First-principles data

Calculations on ordered Ge0.375Sn0.5Si0.125 [Cm] with PBE yield a formation energy from the elements of 0.07 eV atom⁻¹. With PET-OMat-S (machine-learned potential), we obtain for Al2GaIn2Sb5 [Cm] a bulk modulus K of 43 GPa.